{"formula": "Sr₂UO₄", "sg": "No. 55", "xc": "r²SCAN+U", "energy offset ΔE to the next same-spin valence band [eV]": 0.00}
{"formula": "MgInUCl₆", "sg": "No. 163", "xc": "r²SCAN+U", "E_form [eV per atom]": -1.90}
{"formula": "AgAl(SO₄)₂", "sg": "No. 12", "xc": "r2SCAN", "hole effective mass along a direction 18° from [101] [m₀]": 3.2, "hole mass along the b-axis [m₀]": 8.0, "hole effective mass along a direction 12° from [101̄] [m₀]": 11}
{"formula": "C4H4BaO6", "sg": "P21/c", "xc": "r²SCAN+rVV10", "splitting of the top two valence bands [eV]": 0.00}
{"formula": "CsLu₂CuS₄", "sg": "No. 63", "xc": "r²SCAN shifted to the HSE06 gap", "refractive index at 589 nm for light polarized along a": 2.56, "refractive index at 589 nm for light polarized along b": 2.45, "nc(589 nm)": 2.59}
{"formula": "Rb2GeS3", "sg": "C2/m", "xc": "r²SCAN+rVV10", "distance between the nearest germanium and sulfur atoms [angstrom]": 2.16, "distance between the nearest rubidium and sulfur atoms [angstrom]": 3.24}
{"formula": "Sr2ZnSe3", "sg": "Pnma", "xc": "r²SCAN with spin–orbit coupling", "SOC-corrected r2SCAN band gap [eV]": 2.36}
{"formula": "Sr₂Cu₂NpSe₅", "sg": "No. 12", "xc": "r²SCAN+rVV10", "hole mass along the b-axis [m₀]": 0.68, "effective mass of holes at 4° to the a-axis [m₀]": 1.5, "hole effective mass at 4° from the normal to the ab plane [m₀]": 7.2}
{"formula": "tellurium", "sg": "No. 166", "xc": "r²SCAN+rVV10", "free-carrier plasma frequency [eV]": 10.92, "r.m.s. Fermi speed [×10⁵ m/s]": 16.4, "bulk resistivity × electron mean free path [×10⁻¹⁶ Ω m²]": 6.79, "lowest Drude plasma frequency [eV]": 10.55, "largest principal plasma frequency [eV]": 11.10, "resistivity–mean free path product along the best axis [×10⁻¹⁶ Ω m²]": 6.58}
{"formula": "ScAu₂", "sg": "No. 139", "xc": "r2SCAN", "reflectivity for light of wavelength 450 nm [%]": 49, "reflectivity for light of wavelength 550 nm [%]": 54, "reflectivity for light of wavelength 633 nm [%]": 48, "reflectivity for light of wavelength 650 nm [%]": 47}
{"formula": "SrSn₅Te₇", "sg": "No. 63", "xc": "r²SCAN+rVV10", "Fermi-level density of states g(EF) in the presence of SOC [per eV per atom]": 0.47}
{"formula": "BaY₂Se₃", "sg": "No. 164", "xc": "r²SCAN+rVV10", "unscreened Drude plasma energy [eV]": 4.21, "lowest principal unscreened plasma frequency [eV]": 3.40, "lowest plasmon energy ħω_pl [eV]": 2.15, "width Δ(ħω) of the transparency band above the plasmon [eV]": 0.98, "−Re(ε)/Im(ε) at a wavelength of 633 nm": 1.2, "solar energy absorption of an opaque layer [%]": 45}
{"formula": "Y₂Co₃Ru", "sg": "No. 166", "xc": "r2SCAN", "Vzz(Y) [×10²¹ V/m²]": 1.91, "EFG asymmetry parameter η at the Y site": 0.00, "Vzz(Co) [×10²¹ V/m²]": -2.92, "EFG asymmetry parameter η at the Co site": 0.89, "magnitude of CQ(Co) [MHz]": 29.6, "highest NQR transition frequency for Co [MHz]": 5.81}
{"formula": "SrLaPdPt", "sg": "Amm2", "xc": "r2SCAN", "mean ε2 over 800–2500 nm (interband only, no Drude term)": 20}
{"formula": "GdPdHg", "sg": "No. 189", "xc": "r2SCAN", "average QTAIM charge of Gd [e]": 1.59, "average QTAIM charge of Pd [e]": -0.96, "average QTAIM charge of Hg [e]": -0.64}
{"formula": "Ba₃Mg₄In₄", "sg": "No. 71", "xc": "r2SCAN", "NN In–In separation [angstrom]": 2.96, "distance between the nearest magnesium and indium atoms [angstrom]": 3.07, "distance between the nearest barium and indium atoms [angstrom]": 3.63}
{"formula": "CuMg₂V₂O₈", "sg": "No. 14", "xc": "r2SCAN", "stiffness coefficient c11 [GPa]": 221, "stiffness coefficient c12 [GPa]": 98.4, "stiffness coefficient c13 [GPa]": 75.3, "stiffness coefficient c22 [GPa]": 215, "stiffness coefficient c23 [GPa]": 63.8, "stiffness coefficient c33 [GPa]": 139}
{"formula": "BaReCl₆", "sg": "No. 148", "xc": "r²SCAN+rVV10", "volume per atom [Å³/atom]": 27.7}
{"formula": "Zr₂CoPt", "sg": "No. 38", "xc": "r2SCAN", "calculated E_gap with SO coupling [eV]": 0.00}
{"formula": "Sc₅Ga₆Al", "sg": "No. 71", "xc": "r2SCAN", "Vzz(Al) [×10²¹ V/m²]": -2.70, "EFG asymmetry parameter η at the Al site": 0.74, "magnitude of CQ(Al) [MHz]": 9.58, "highest NQR transition frequency for Al [MHz]": 2.65}
{"formula": "Tl(IO3)3", "sg": "R-3", "xc": "r²SCAN+rVV10", "electron DOS mass mde [m₀]": 1.6, "conduction-band effective DOS at 300 K [cm^-3]": 4.9e+19, "energy of the next conduction band above the lowest one [eV]": 0.61, "hole effective mass mh* [m₀]": 5.2, "valence band DOS mass [m₀]": 11, "NV (300 K) [cm^-3]": 8.9e+20}
{"formula": "Fe2Co3", "sg": "C2/m", "xc": "r2SCAN", "stiffness coefficient c44 [GPa]": 113, "stiffness coefficient c55 [GPa]": 95.2, "stiffness coefficient c66 [GPa]": 115, "stiffness coefficient c15 [GPa]": -20.8, "stiffness coefficient c25 [GPa]": 36.6, "stiffness coefficient c35 [GPa]": -14.6}
{"formula": "Ba₄AsS₂Br", "sg": "No. 10", "xc": "r²SCAN+rVV10", "distance between the nearest barium and sulfur atoms [angstrom]": 3.16, "distance between the nearest barium and arsenic atoms [angstrom]": 3.24, "distance between the nearest barium and bromine atoms [angstrom]": 3.34}
{"formula": "Ba₂PdAu₂", "sg": "No. 12", "xc": "r2SCAN", "Ba 5d projected DOS at the Fermi level (states/eV per Ba atom)": 0.55, "Pd 4d projected DOS at the Fermi level (states/eV per Pd atom)": 0.16, "Au 5d projected DOS at the Fermi level (states/eV per Au atom)": 0.051}
{"formula": "Ca2LaSbN", "sg": "P4/mmm", "xc": "r2SCAN", "real relative permittivity (n² − k²) at 633 nm": 4.5, "Im(ε) at 633 nm": 1.7}
{"formula": "C₁₁H₁₇NO₄", "sg": "No. 9", "xc": "r²SCAN+rVV10", "splitting of the top two valence bands [eV]": 0.00}
{"formula": "Na₂CuNiF₇", "sg": "No. 74", "xc": "r²SCAN+U", "NV (300 K) [cm^-3]": 2.9e+19, "energy offset ΔE to the next same-spin valence band [eV]": 0.29, "ΔE to VB top of opposite spin [eV]": 0.33}
{"formula": "Rb₃NaFe₂Cl₈", "sg": "No. 12", "xc": "r²SCAN+U+rVV10 shifted to the HSE06 gap", "refractive index n at 11° from [100] (λ = 589 nm)": 1.64, "refractive index at 589 nm for light polarized along b": 1.64, "refractive index at 11° from [001] at a wavelength of 589 nm": 1.68}
{"formula": "Y₆MnBr₁₀", "sg": "No. 2", "xc": "r²SCAN+rVV10", "effective electron mass at 13° to the [11̄0] direction [m₀]": 6.7, "effective electron mass at 18° to the [111̄] direction [m₀]": 8.2, "effective electron mass at 19° to the [111] direction [m₀]": 45}
{"formula": "Ba₂SrPt₂", "sg": "No. 127", "xc": "r2SCAN", "distance between the nearest strontium and platinum atoms [angstrom]": 3.23, "distance between the nearest barium and platinum atoms [angstrom]": 3.24}
{"formula": "NH₄CaCl₃", "sg": "No. 26", "xc": "r2SCAN", "E_hull [meV atom⁻¹]": 0.0, "cohesive energy per atom [eV per atom]": 3.60, "density [g/cm3]": 1.84}
{"formula": "SrYInBr₆", "sg": "No. 163", "xc": "r²SCAN+rVV10", "distance between the nearest yttrium and bromine atoms [angstrom]": 2.80, "distance between the nearest strontium and bromine atoms [angstrom]": 3.03, "distance between the nearest indium and bromine atoms [angstrom]": 3.25}